Within r2SCAN, TmCoSi (P4/nmm) (remark: 4f moments left out) is found to have a largest local moment of 0.56 Bohr magnetons, a μ_0M of 0.00 T, a spin polarization ratio at the Fermi energy (absolute value) of 0.00 % and a ferromagnetic stabilization energy relative to the lowest competing magnetic order of -5 meV per magnetic atom.

CuNi2O4 (I41/amd) was studied in HSE06, where its largest local moment equals 0.88 Bohr magnetons and its μ_0M equals 0.17 T.

Mo16PtMg7O32 (No. 42) was studied in r2SCAN+U, where its largest local moment equals 1.72 Bohr magnetons and its μ_0M equals 0.00 T.

Within r2SCAN+rVV10, Ga15WSi8Te8 (No. 5) (remark: the magnetic order is undecided) is found to have a largest local moment of 0.52 Bohr magnetons, a μ_0M of 0.01 T and a ferromagnetic stabilization energy relative to the lowest competing magnetic order of -1 meV per magnetic atom.

Within r2SCANh, Sc7Au8MnS16 (No. 12) (remark: the magnetic order is undecided) is found to have a largest local moment of 3.88 Bohr magnetons, a μ_0M of 0.06 T and a ferromagnetic stabilization energy relative to the lowest competing magnetic order of 0.0 meV per magnetic atom.

Within r2SCAN, MoVO2 (No. 166) is found to have a largest local moment of 1.47 Bohr magnetons, a μ_0M of 0.00 T, a spin polarization ratio at the Fermi energy (absolute value) of 0.00 % and a ferromagnetic stabilization energy relative to the lowest competing magnetic order of -66 meV per magnetic atom.

Within r2SCAN, Ti6C2N (No. 12) is found to have a largest local moment of 0.04 Bohr magnetons, a μ_0M of 0.04 T and a spin polarization ratio at the Fermi energy (absolute value) of 5 %.

ZnNi8Np3 (No. 160) was studied in r2SCAN, where its largest local moment equals 3.39 Bohr magnetons, its μ_0M equals 0.02 T, its spin polarization ratio at the Fermi energy (absolute value) equals 19 % and its ferromagnetic stabilization energy relative to the lowest competing magnetic order equals -14 meV per magnetic atom.